[r²SCAN ΔSCF] amorphous InGaZnO4, Zn atom (neighbours O at 1.92, 1.96, 2.11 and 2.20 Å; nearest metal Ga at 2.78 Å; 2.53 Å from the defect) at interstitial H (charge +1; as a hydroxyl; nearest metals Zn at 2.4 Å, Zn at 2.5 Å, Zn at 2.5 Å, In at 2.7 Å and Ga at 2.9 Å) (remark: not checked against measurements; a learned potential made the glass; without the cell's charged background, about 0.2 eV higher per unit of positive charge): Zn 2p core-level binding energy shift relative to the Zn average in the defect-free film = 0.38 eV